Computed values

Task: estimate the PBEsol result for CdPb2SSe2 [I4mm].
Answer: V/N 25.6 Å3/atom